AlInO3 (P63/mmc, no. 194), gap: G0W0, wavelength: 589, thickness: 500 by r²SCAN with independent particles and G0W0's gap -> spread of the absorption onset energy E_onset between polarisations 0.66 eV, linear absorption coefficient at a wavelength of 589 nm 0.00 per μm, maximum theoretical power conversion efficiency (PCE) of a solar absorber layer 500 nm thick 0.0 %, ion-clamped dielectric constant within the independent-particle approximation (IPA) 3.25, V-number 57.4
CeSiO4 (I41/amd, no. 141), gap: HSE06, wavelength: 589, thickness: 500 by r²SCAN with independent particles and HSE06's gap -> spread of the absorption onset energy E_onset between polarisations 0.00 eV, linear absorption coefficient at a wavelength of 589 nm 0.00 per μm, maximum theoretical power conversion efficiency (PCE) of a solar absorber layer 500 nm thick 1.7 %, ion-clamped dielectric constant within the independent-particle approximation (IPA) 4.29, V-number 10.6